First-principles data

| Crystal | Symmetry | Case | Theory | Remark | Result | lab value |
|---|---|---|---|---|---|---|
| Zn2SSe | P3m1 | +1% biaxial strain in the (0001) plane | DFT (r2SCAN) | - | mean phonon thermal conductivity κ$_{ph}$ at a temperature of 300 K 14.80 W/(m K); lattice thermal conductivity perpendicular to the c axis at room temperature 15.02 W/(m K); phonon thermal conductivity along the c-axis at room temperature 14.37 W/(m K); direction-averaged lattice contribution to the thermal conductivity at room temperature with every element isotopically pure 15.59 W/(m K) | - |
| MgBeSe2 | Pmc21 | - | DFT (r2SCAN) | - | mean phonon thermal conductivity κ$_{ph}$ at a temperature of 300 K 19.40 W/(m K); direction-averaged lattice contribution to the thermal conductivity at room temperature with every element isotopically pure 21.13 W/(m K) | - |
| MgHgZn3Te5 | R3m | - | DFT-PBEsol | doubtful: two programs disagree under PBEsol | mean phonon thermal conductivity κ$_{ph}$ at a temperature of 300 K 2.711 W/(m K); phonon thermal conductivity along the c-axis at room temperature 1.395 W/(m K); direction-averaged lattice contribution to the thermal conductivity at room temperature with every element isotopically pure 2.761 W/(m K) | - |
| MgZnSSe | P63mc | at 4 GPa | DFT (r2SCAN) | - | mean phonon thermal conductivity κ$_{ph}$ at a temperature of 300 K 13.05 W/(m K); lattice thermal conductivity perpendicular to the c axis at room temperature 14.99 W/(m K); phonon thermal conductivity along the c-axis at room temperature 9.173 W/(m K); direction-averaged lattice contribution to the thermal conductivity at room temperature with every element isotopically pure 13.64 W/(m K) | - |
| CuAu-ordered InGaP2 | P-4m2 | - | DFT (r2SCAN) | doubtful: two programs disagree under PBEsol | mean phonon thermal conductivity κ$_{ph}$ at a temperature of 300 K 62.86 W/(m K); direction-averaged lattice contribution to the thermal conductivity at room temperature with every element isotopically pure 65.20 W/(m K) | - |
| NaCdP | F-43m | - | DFT (r2SCAN) | - | mean phonon thermal conductivity κ$_{ph}$ at a temperature of 300 K 4.007 W/(m K); direction-averaged lattice contribution to the thermal conductivity at room temperature with every element isotopically pure 4.073 W/(m K) | - |
| MgTiF$_{6}$ | R$\bar{3}$, no. 148 | - | PET-OMat-S (machine-learned potential) | doubtful: this method may have relaxed the cell to another structure than the given one | mean phonon thermal conductivity κ$_{ph}$ at a temperature of 300 K 3.593 W/(m K); lattice thermal conductivity perpendicular to the c axis at room temperature 3.528 W/(m K); phonon thermal conductivity along the c-axis at room temperature 3.724 W/(m K); direction-averaged lattice contribution to the thermal conductivity at room temperature with every element isotopically pure 3.607 W/(m K) | - |
| ordered MgS$_{0.25}$Se$_{0.75}$ | Pm$\bar{3}$m, no. 221 | uniaxial strain ε = -1.6% along [110] | DFT (r2SCAN) | doubtful: the k-mesh, or the interpolation on it, may be too coarse | mean phonon thermal conductivity κ$_{ph}$ at a temperature of 300 K 6.872 W/(m K); direction-averaged lattice contribution to the thermal conductivity at room temperature with every element isotopically pure 6.965 W/(m K) | - |
| skutterudite IrSb$_{3}$ | - | (111) plane strained biaxially by -0.8% | PET-MAD-S 1.6 (machine-learned potential) | - | mean phonon thermal conductivity κ$_{ph}$ at a temperature of 300 K 13.68 W/(m K); lattice thermal conductivity perpendicular to the c axis at room temperature 13.69 W/(m K); phonon thermal conductivity along the c-axis at room temperature 13.67 W/(m K); direction-averaged lattice contribution to the thermal conductivity at room temperature with every element isotopically pure 13.79 W/(m K) | unstrained IrSb3 (Im-3): thermal conductivity = 8.91 W/(m K) (300 K); unstrained IrSb3 (skutterudite, Im-3): thermal conductivity = 9 W/(m K) (300 K) |
| antifluorite Na$_{2}$Se | - | - | DFT (r2SCAN) | - | mean phonon thermal conductivity κ$_{ph}$ at a temperature of 300 K 5.475 W/(m K); direction-averaged lattice contribution to the thermal conductivity at room temperature with every element isotopically pure 5.545 W/(m K) | - |
| CdTe | - | - | DFT-PBEsol | - | mean phonon thermal conductivity κ$_{ph}$ at a temperature of 300 K 6.554 W/(m K); direction-averaged lattice contribution to the thermal conductivity at room temperature with every element isotopically pure 6.722 W/(m K) | thermal conductivity = 0.06 W/(cm K) (298 K, approximate value) |
| KLiTe | P4/nmm, no. 129 | - | PET-OMAD-S (machine-learned potential) | - | mean phonon thermal conductivity κ$_{ph}$ at a temperature of 300 K 1.875 W/(m K); lattice thermal conductivity perpendicular to the c axis at room temperature 2.243 W/(m K); phonon thermal conductivity along the c-axis at room temperature 1.141 W/(m K); direction-averaged lattice contribution to the thermal conductivity at room temperature with every element isotopically pure 1.935 W/(m K) | - |
| GeC | R$\bar{3}$m, no. 166 | (0001) plane strained biaxially by -1% | PET-OMat-S (machine-learned potential) | - | mean phonon thermal conductivity κ$_{ph}$ at a temperature of 300 K 157.2 W/(m K); lattice thermal conductivity perpendicular to the c axis at room temperature 174.1 W/(m K); phonon thermal conductivity along the c-axis at room temperature 123.3 W/(m K); direction-averaged lattice contribution to the thermal conductivity at room temperature with every element isotopically pure 254.5 W/(m K) | - |
| scheelite-type PbMoO$_{4}$ | - | external pressure of 9 GPa | PET-OMAD-S (machine-learned potential) | - | mean phonon thermal conductivity κ$_{ph}$ at a temperature of 300 K 2.164 W/(m K); lattice thermal conductivity perpendicular to the c axis at room temperature 2.269 W/(m K); phonon thermal conductivity along the c-axis at room temperature 1.954 W/(m K); direction-averaged lattice contribution to the thermal conductivity at room temperature with every element isotopically pure 2.170 W/(m K) | PbMoO4 (I41/a) at ambient pressure: thermal conductivity = 1.5 W/(m K) (along c); PbMoO4 (scheelite, I41/a) at ambient pressure: thermal conductivity = 1.5 W/(m K) (single crystal, 298 K) |
| In$_{2}$VAsO$_{8}$ | Amm2, no. 38 | - | DFT (r2SCAN) | - | mean phonon thermal conductivity κ$_{ph}$ at a temperature of 300 K 9.875 W/(m K); direction-averaged lattice contribution to the thermal conductivity at room temperature with every element isotopically pure 9.885 W/(m K) | - |
| Al$_{6}$As$_{5}$Sb | P3m1, no. 156 | (0001) plane strained biaxially by -3% | PET-OMat-S+D3(BJ) (machine-learned potential) | - | mean phonon thermal conductivity κ$_{ph}$ at a temperature of 300 K 19.22 W/(m K); lattice thermal conductivity perpendicular to the c axis at room temperature 22.61 W/(m K); phonon thermal conductivity along the c-axis at room temperature 12.43 W/(m K); direction-averaged lattice contribution to the thermal conductivity at room temperature with every element isotopically pure 19.27 W/(m K) | - |